Relaxed structures from a DFT study of the aqueous cleavage of the B-O bond of B(OH)2-OSi(OH)3 (a cluster model of borosilicate glass) by HF2⁻ with NH4⁺; 3 further explicit waters, its parts already together

They can include metastable forms and fragments. Learned potentials proposed many of the starting structures.

An intermediate (1 B, 2 F, 16 H, 1 N, 9 O and 1 Si atoms, singlet), relaxed in B3LYP-D4 in a continuum of water:
30
pbc="F F F"
O 0.951 -1.365 0.827
Si -0.069 -0.202 1.371
O 0.812 0.947 2.115
O -1.13 -0.819 2.48
O -0.985 0.413 0.197
B -1.627 0.011 -1.027
O -2.762 0.843 -1.269
O -2.037 -1.459 -1.009
F -0.667 0.071 -2.116
F -0.194 -2.949 -0.81
N 0.893 2.396 -1.59
O 3.525 -0.724 0.11
O 2.756 1.835 0.433
O -3.387 -1.898 1.234
H 0.567 -2.047 0.193
H 1.548 1.357 1.595
H -0.775 -1.3 3.243
H -3.223 0.59 -2.08
H -2.648 -1.652 -0.237
H -1.206 -2.171 -0.953
H 0.391 1.521 -1.827
H 1.626 2.211 -0.864
H 0.217 3.076 -1.224
H 1.331 2.783 -2.433
H 2.616 -1.037 0.335
H 3.667 -0.998 -0.81
H 3.192 0.956 0.265
H 3.46 2.455 0.676
H -4.156 -1.319 1.357
H -2.688 -1.524 1.817

An intermediate (1 B, 2 F, 16 H, 1 N, 9 O and 1 Si atoms, singlet), relaxed in B3LYP-D4 in a continuum of water:
30
pbc="F F F"
O 0.804 -1.804 0.446
Si -0.191 -0.941 1.433
O 0.753 -0.068 2.437
O -1.118 -1.938 2.356
O -1.209 0.001 0.613
B -1.835 -0.01 -0.688
O -2.778 1.139 -0.693
O -2.489 -1.254 -1.061
F -0.83 0.207 -1.717
F -1.943 3.237 0.089
N 0.642 2.479 -0.83
O 3.171 -0.699 -0.399
O 2.503 1.479 1.04
O -0.565 -3.131 -1.443
H 0.368 -2.357 -0.261
H 1.409 0.549 2.026
H -0.669 -2.583 2.922
H -3.253 1.223 -1.534
H -3.153 -1.516 -0.407
H -2.326 2.329 -0.257
H 1.352 2.201 -0.115
H 0.278 1.632 -1.3
H 1.069 3.105 -1.519
H -0.164 2.95 -0.382
H 3.903 -1.249 -0.083
H 2.35 -1.174 -0.121
H 2.926 0.741 0.525
H 3.223 1.991 1.437
H -1.356 -2.536 -1.366
H -0.87 -4.003 -1.148

The reactants' complex (1 B, 2 F, 16 H, 1 N, 9 O and 1 Si atoms, singlet), relaxed in B3LYP-D4 in a continuum of water:
30
pbc="F F F"
O -2.208 -2.174 0.627
Si -1.71 -0.633 0.437
O -2.986 0.238 -0.124
O -1.145 0.006 1.815
O -0.605 -0.466 -0.744
B 0.467 -0.938 -1.445
O 0.85 -2.256 -1.281
O 1.159 -0.127 -2.29
F 1.365 -0.186 2.116
F -0.577 -3.588 2.213
N 2.174 1.702 0.448
O 1.44 -2.627 1.436
O 0.399 2.408 -1.712
O -2.289 2.63 -1.372
H -1.68 -2.75 1.229
H -3.813 0.247 0.38
H -0.153 -0.046 1.985
H 1.607 -2.498 -1.837
H 0.857 0.814 -2.221
H 1.33 -2.592 0.459
H 3.005 1.368 -0.053
H 1.825 0.936 1.094
H 1.453 1.977 -0.252
H 2.437 2.522 1.003
H 1.461 -1.657 1.728
H 0.361 -3.159 1.88
H 0.683 3.164 -2.247
H -0.58 2.516 -1.584
H -2.522 3.356 -0.773
H -2.605 1.816 -0.918
